{"formula": "Au3SbS3", "sg": "R3c, no. 161", "xc": "SevenNet-l3i5 (machine-learned potential)", "C44 [GPa]": 13.78, "highest Gamma-point phonon wavenumber of the calculated cell [cm⁻¹]": 320.9, "Poisson's ratio νH in the Hill approximation": 0.286, "longitudinal wave velocity of the polycrystalline aggregate [km s⁻¹]": 2.048, "isotropic aggregate VS [km s⁻¹]": 1.121, "θD^el [K]": 129.2}
{"formula": "sinoite (Si2N2O)", "case": "(010) face, 8.3 Å thin film", "xc": "HSE06 hybrid DFT", "calculated band gap [eV]": 4.33}
{"formula": "2H-InAs(10-10) slab", "case": "3.7 Å thin film", "xc": "DFT (PBE)", "E_vac − E_VBM [eV]": 4.96, "experiment": "InAs (F-43m): ionisation energy = 5.3 eV (photoemission threshold)"}
{"formula": "α-cristobalite SiO2", "sg": "P41212", "case": "(001) surface, 7.1 Å film", "xc": "PW91", "E_vac − E_VBM [eV]": 8.20, "experiment": "SiO2 (amorphous): ionisation energy = 9.4 eV"}
{"formula": "BiInIr(110) slab", "sg": "F-43m, no. 216", "case": "9.1 Å thin film", "xc": "r2SCAN meta-GGA", "remark": "doubtful: it includes the strain energy of another functional's geometry", "surface energy σ [J/m2]": 0.79}
{"formula": "ordered AlP0.75As0.25", "sg": "Amm2, no. 38", "case": "tin-on-phosphorus substitution (site 2 of 2), substituted fraction x = 1/18", "xc": "rVV10", "total spin moment per cell [μB]": 0.906, "largest single-site spin moment (m_max) [μB]": 0.180}
{"formula": "ordered HgTe0.75Se0.25", "sg": "P-43m, no. 215", "xc": "PET-OMat-S+D3(BJ) (machine-learned potential)", "V/N [Å³ per atom]": 33.8}
{"formula": "rock-salt CaSe", "sg": "Fm-3m, no. 225", "xc": "PBEsol+D3(BJ)", "V/N [Å³ per atom]": 24.4}
{"formula": "ordered In0.5Al0.5B2N3", "sg": "Cm, no. 8", "case": "silicon-on-boron substitution (site 2 of 4), substituted fraction x = 1/12", "xc": "DFT (PBEsol)", "remark": "doubtful", "total spin moment per cell [μB]": 0.994}
{"formula": "rock-salt ZrC(001) slab", "sg": "Fm-3m, no. 225", "case": "4.7 Å thin film", "xc": "DFT (PBE)", "average nearest-neighbour interatomic distance [Å]": 2.204, "z_max − z_min of the slab's atomic positions [Å]": 2.205, "minimum interatomic distance [Å]": 2.204}
{"formula": "Mg2Si", "case": "(111) film, about 15 Å thick", "xc": "HSE06@PBE", "calculated band gap [eV]": 0.89}
{"formula": "LiH", "sg": "R-3m, no. 166", "case": "lead-on-lithium substitution, -2.4% biaxial strain in the (111) plane, 1/16 doping", "xc": "r2SCAN meta-GGA", "remark": "doubtful: it includes the strain energy of another functional's geometry", "substitution energy [eV]": 5.44}
{"formula": "GaAlPN", "sg": "I212121", "xc": "DFT (PBE)", "calculated band gap [eV]": 1.79}
{"formula": "Zn2MgSeTe2(010) slab", "sg": "Imm2, no. 44", "case": "6.4 Å thin film", "xc": "HSE06@PBE", "calculated minimum vertical band gap [eV]": 2.247}
{"formula": "Mo", "sg": "Im-3m", "case": "(110) surface, 4.5 Å film", "xc": "DFT (PBE)", "electronic density of states near the Fermi level (within about 0.2 eV) [states/eV per atom]": 1.073}
{"formula": "half-Heusler PtScSb", "case": "nickel-on-platinum substitution, substituted fraction x = 1/8", "xc": "r2SCAN meta-GGA", "unit cell dimension a [Å]": 6.326, "avg. dopant–NN distance (8 neighbors) [Å]": 2.683, "change in cell volume per atom [%]": -1.404}
{"formula": "altaite (PbTe)", "xc": "PET-OMat-S (machine-learned potential)", "Hill shear modulus [GPa]": 17.68, "E_Hill [GPa]": 45.80, "C11 [GPa]": 90.25, "C12 [GPa]": 10.86, "C44 [GPa]": 9.57, "Poisson's ratio νH in the Hill approximation": 0.295, "experiment": "shear modulus = 21.1 GPa (300 K, from measured sound speeds, ultrasonic pulse-echo), Young's modulus = 54.1 GPa (300 K, ultrasonic pulse-echo), C11 = 108 GPa (NaCl structure, single crystal, 298 K, ultrasonic), C12 = 7.7 GPa (altaite, 298 K), C44 = 13.43 GPa (altaite, 298 K), Poisson's ratio = 0.26"}
{"formula": "In2GaAlP4", "sg": "R3m", "case": "neutral Ga-on-Al antisite, 32-atom cell", "xc": "r2SCAN meta-GGA", "average outward movement of the atoms coordinating the defect site [Å]": 0.005, "maximum host-atom displacement [Å]": 0.006}
{"formula": "AlCu3(010) slab", "sg": "P2_1/m, no. 11", "case": "5.4 Å thin film", "xc": "r2SCAN meta-GGA", "workfunction [eV]": 4.22}
{"formula": "ordered In0.5Ga0.5S0.5Se0.5", "sg": "R3m, no. 160", "case": "2D sheet, number of layers: 3", "xc": "HSE06 hybrid DFT", "remark": "doubtful", "EA [eV]": 4.42}
{"formula": "AlGa5P2As4", "sg": "P1", "xc": "DFT (PBEsol)", "electron effective mass [m_e]": 0.07}
{"formula": "W3GeSi5", "sg": "Cm, no. 8", "case": "gallium-on-silicon substitution (site 5 of 5), substituted fraction x = 1/15", "xc": "DFT (PBEsol)", "electronic density of states near the Fermi level (within about 0.4 eV) [states/eV per atom]": 0.183}
{"formula": "TiZnO2Cl2", "case": "bromine-on-chlorine substitution (next to 2 Ti) in a sheet, substituted fraction x = 1/8", "xc": "SCAN", "remark": "doubtful", "EA [eV]": 5.24}
{"formula": "Y2C2IBr", "case": "sheet", "xc": "DFT (PBEsol)", "remark": "doubtful", "workfunction [eV]": 4.62}
{"formula": "ordered TaSe1.5Te0.5", "sg": "P3m1, no. 156", "case": "bismuth-on-selenium substitution (site 2 of 6), substituted fraction x = 1/18", "xc": "DFT-LDA", "electronic density of states near the Fermi level (within about 0.4 eV) [states/eV per atom]": 0.594}
{"formula": "TiGeSi(110) slab", "sg": "F222, no. 22", "case": "6.3 Å thin film", "xc": "optB86b-vdW", "electronic density of states near the Fermi level (within about 0.2 eV) [states/eV per atom]": 0.515}
{"formula": "wurtzite InN", "sg": "P63mc", "case": "(11-20) surface, 3.5 Å film", "xc": "HSE06 hybrid DFT", "E_vac − E_VBM [eV]": 6.07}
{"formula": "ordered Mg0.4Zn0.6O(100) slab", "sg": "C2/m, no. 12", "case": "6.8 Å thin film", "xc": "DFT (PBE)", "average nearest-neighbour interatomic distance [Å]": 2.039, "z_max − z_min of the slab's atomic positions [Å]": 7.072, "minimum interatomic distance [Å]": 2.028}
{"formula": "NaZnSb", "sg": "P4/nmm", "case": "(100) surface, 11.0 Å film", "xc": "DFT (PBEsol)", "workfunction [eV]": 3.55}
{"formula": "GaBi", "sg": "P4/nmm", "case": "(100) surface, 11.7 Å film", "xc": "DFT (PBEsol)", "electronic density of states near the Fermi level (within about 0.2 eV) [states/eV per atom]": 0.448}
{"formula": "TeSe3", "sg": "Im-3m, no. 229", "xc": "PBE+D3", "V/N [Å³ per atom]": 24.8}
{"formula": "ordered InGa0.5Al0.5O3", "sg": "R3, no. 146", "case": "neutral aluminum antisite on the gallium site, 40 atoms per supercell", "xc": "PBEsol+D3(BJ)", "calculated width of the largest electronic gap close to EF [eV]": 1.833, "calculated energy separation between the highest filled and lowest empty states [eV]": 1.833}